First-principles data

Task: estimate the r2SCAN result for ScMgRhPb (F-43m).
Answer: net moment 0.00 μB/atom